Y2C2Se [P-1], O substituting for C (site 2 of 2), 1 in 12 by LDA => average DOS within approximately ±0.4 eV of the Fermi level 0.281 states/eV per atom